DFT results

| compound | symmetry | functional | remark | mixing energy relative to KVCl6 and RbVCl6 in the F-43m structure [meV per atom] |
|---|---|---|---|---|
| RbK2V3Cl18 (rubidium potassium vanadium chloride) | Imm2 | WC | doubtful: it includes the strain energy of another functional's geometry | -0.009 |